First-principles data

According to r2SCAN meta-GGA, Co$_3$La$_2$ (110) (space group Cmce, #64) (4.3 Å thin film) has a density of electronic states g(E) within roughly 0.2 eV on either side of the Fermi level of 0.681 states/eV per atom, a spin polarisation in the vicinity of the Fermi level of 35.15 % and a maximum local spin moment of 1.772 Bohr magnetons.